Simulation summary

HISS run on monoclinic HfZrS2Se2 (P2_1/m) finished: theoretical Eg (direct) = 1.742 eV
rVV10 run on HfPtS3Se (Pm), sheet, 2 layers finished: theoretical Eg (direct) = 0.902 eV
GGA-PBEsol run on orthorhombic Ba2CaS3 (Immm) finished: theoretical Eg (direct) = 2.093 eV
LDA run on KYO2 (P63/mmc) finished: theoretical Eg (direct) = 4.075 eV